Formula	Symmetry	System	Theory	Remark	Result
HfCo2Ga5	No. 139	(100) surface, 7.8 Å film	r2SCAN	-	mean nearest-neighbor separation 2.488 Å; height difference between the highest and lowest nuclei in the film 6.202 Å; closest atom–atom distance 2.363 Å
Pd2In	No. 62	(010) surface, 6.3 Å film	r2SCAN	-	mean nearest-neighbor separation 2.713 Å; height difference between the highest and lowest nuclei in the film 4.471 Å; closest atom–atom distance 2.680 Å
Mg2Y3Au2AgIn	No. 38	(110) surface, 7.7 Å film	r2SCAN	-	mean nearest-neighbor separation 2.836 Å; height difference between the highest and lowest nuclei in the film 6.777 Å; closest atom–atom distance 2.738 Å
NbPt6Ni2	-	(100) slab, about 11 Å thick (on the ordered crystal's own axes), with Ir for the outermost Pt	PBEsol	-	mean nearest-neighbor separation 2.585 Å; out-of-plane distance between the outermost atoms 9.767 Å; distance from a substituent to the closest unsubstituted atom of the slab 2.434 Å
PdNi4	I4/mmm	(110) surface, 9.0 Å film	PBEsol	-	mean nearest-neighbor separation 2.408 Å; height difference between the highest and lowest nuclei in the film 7.647 Å; closest atom–atom distance 2.342 Å
MoNi5	No. 65	(100) surface, 7.1 Å film	r2SCAN	-	mean nearest-neighbor separation 2.410 Å; height difference between the highest and lowest nuclei in the film 5.407 Å; closest atom–atom distance 2.390 Å
CaAgGe2	No. 11	(010) surface, 6.4 Å film	r2SCAN	-	mean nearest-neighbor separation 2.649 Å; height difference between the highest and lowest nuclei in the film 4.507 Å; closest atom–atom distance 2.424 Å
TaAu	-	(101) slab, about 12 Å thick ({111} on the underlying cubic axes), with Nb for the outermost Ta	PBEsol	-	mean nearest-neighbor separation 2.796 Å; out-of-plane distance between the outermost atoms 9.411 Å; distance from a substituent to the closest unsubstituted atom of the slab 2.733 Å
scandium(III) sulfide	No. 167	(10-10) surface, 5.5 Å film	HSE06	-	mean nearest-neighbor separation 2.387 Å; height difference between the highest and lowest nuclei in the film 6.080 Å; closest atom–atom distance 2.335 Å
KGeNO	No. 29	(100) surface, 11.5 Å film	HSE06	-	mean nearest-neighbor separation 1.976 Å; height difference between the highest and lowest nuclei in the film 10.05 Å; closest atom–atom distance 1.701 Å
Ca3N2	P-3m1	(11-20) surface, 7.7 Å film	HSE06	-	mean nearest-neighbor separation 2.297 Å; height difference between the highest and lowest nuclei in the film 6.027 Å; closest atom–atom distance 2.280 Å
Ga4NP2As	No. 8	(010) surface, 7.4 Å film	r2SCAN	-	mean nearest-neighbor separation 2.131 Å; height difference between the highest and lowest nuclei in the film 6.285 Å; closest atom–atom distance 1.866 Å
Ag2AlF5	-	(010) film, about 14 Å thick (on the ordered crystal's own axes), with Cl for the outermost F	PBEsol	-	mean nearest-neighbor separation 2.009 Å; out-of-plane distance between the outermost atoms 14.45 Å; distance from a substituent to the closest unsubstituted atom of the slab 2.320 Å
Zr2PS2	No. 166	2D sheet, 1 layer	r²SCAN+D3(BJ)	-	mean nearest-neighbor separation 2.579 Å; out-of-plane distance between the outermost atoms 6.006 Å; unit-cell edge length a 3.679 Å
IrRhNi2Al4	No. 123	(110) surface, 4.1 Å film	r2SCAN	-	mean nearest-neighbor separation 2.472 Å; height difference between the highest and lowest nuclei in the film 2.243 Å; closest atom–atom distance 2.437 Å
Sc2SbTe	No. 194	(11-20) surface, 8.2 Å film	r2SCAN	-	mean nearest-neighbor separation 2.831 Å; height difference between the highest and lowest nuclei in the film 6.763 Å; closest atom–atom distance 2.787 Å
β-NaFeO2-type zinc germanium nitride	-	(010) surface, 9.6 Å film	PBEsol	-	mean nearest-neighbor separation 1.872 Å; height difference between the highest and lowest nuclei in the film 8.389 Å; closest atom–atom distance 1.778 Å
Cu3Sn	-	(0001) film, about 8 Å thick, with In for the outermost Sn	PBEsol	-	mean nearest-neighbor separation 2.592 Å; out-of-plane distance between the outermost atoms 6.820 Å; distance from a substituent to the closest unsubstituted atom of the slab 2.764 Å
SrAuBi2	-	(100) slab, about 7 Å thick (on the ordered crystal's own axes), with Eu for the outermost Sr	PBEsol	-	mean nearest-neighbor separation 3.044 Å; out-of-plane distance between the outermost atoms 5.296 Å; distance from a substituent to the closest unsubstituted atom of the slab 3.206 Å
NdNi2Ge2	No. 139	(100) surface, 8.1 Å film	PBEsol	-	mean nearest-neighbor separation 2.436 Å; height difference between the highest and lowest nuclei in the film 6.471 Å; closest atom–atom distance 2.297 Å
InGaSSe2	No. 160	2D sheet, 1 layer	r²SCAN+D3(BJ)	-	mean nearest-neighbor separation 2.425 Å; out-of-plane distance between the outermost atoms 6.270 Å; unit-cell edge length a 3.877 Å
La5Ga4Al	No. 123	(110) surface, 10.5 Å film	r2SCAN	-	mean nearest-neighbor separation 3.214 Å; height difference between the highest and lowest nuclei in the film 8.524 Å; closest atom–atom distance 3.141 Å
Ta3W2Mo	P3m1	(11-20) surface, 6.8 Å film	r2SCAN	-	mean nearest-neighbor separation 2.725 Å; height difference between the highest and lowest nuclei in the film 4.678 Å; closest atom–atom distance 2.686 Å
SrCo2Sb2	I4/mmm	(100) surface, 8.6 Å film	r2SCAN	-	mean nearest-neighbor separation 2.632 Å; height difference between the highest and lowest nuclei in the film 7.930 Å; closest atom–atom distance 2.491 Å
CoNiZn2	No. 225	(110) surface, 6.0 Å film	PBEsol	-	mean nearest-neighbor separation 2.420 Å; height difference between the highest and lowest nuclei in the film 4.203 Å; closest atom–atom distance 2.382 Å
SrNiIn4	No. 63	(110) surface, 4.3 Å film	r2SCAN	-	mean nearest-neighbor separation 2.718 Å; height difference between the highest and lowest nuclei in the film 3.078 Å; closest atom–atom distance 2.548 Å
BeZn2STe2	P63mc	(10-10) surface, 3.5 Å film	HSE06	-	mean nearest-neighbor separation 2.296 Å; height difference between the highest and lowest nuclei in the film 2.679 Å; closest atom–atom distance 1.981 Å
Ag4SnSe5	No. 87	(001) surface, 8.2 Å film	r2SCAN	-	mean nearest-neighbor separation 2.659 Å; height difference between the highest and lowest nuclei in the film 5.575 Å; closest atom–atom distance 2.635 Å
Ag3Cu	-	(110) slab, about 8 Å thick ({100} on the underlying cubic axes), with Au for the outermost Ag	PBEsol	-	mean nearest-neighbor separation 2.673 Å; out-of-plane distance between the outermost atoms 6.037 Å; distance from a substituent to the closest unsubstituted atom of the slab 2.631 Å
Sc3SiN	No. 127	(100) surface, 6.0 Å film	r2SCAN	-	mean nearest-neighbor separation 2.258 Å; height difference between the highest and lowest nuclei in the film 5.343 Å; closest atom–atom distance 2.044 Å
Fe3CoNi	-	(11-20) slab, about 7 Å thick, with Ru for the outermost Fe	PBEsol	doubtful	mean nearest-neighbor separation 2.387 Å; out-of-plane distance between the outermost atoms 6.069 Å; distance from a substituent to the closest unsubstituted atom of the slab 2.383 Å
Ge5Si4C	R3m	(11-20) surface, 5.7 Å film	r2SCAN	-	mean nearest-neighbor separation 2.224 Å; height difference between the highest and lowest nuclei in the film 4.823 Å; closest atom–atom distance 1.588 Å